Calculated properties

Compound & Space group & Case & Functional & Remark & First (lowest) phonon-scattering resonance frequency, from phase shifts, whether sharp or broad [THz] \\
\hline
3C-SiC & #216 & Ba_Si center, q = +2, spin state 2S = 4 & PBEsol (partly with r2SCAN force constants) + T-matrix & not checked against measurements; the defect's scattering is probably a little low; a charged defect's resonance can depend on the cell's size; leaves out scattering by the defect's spin or reorientation & 2.9 \\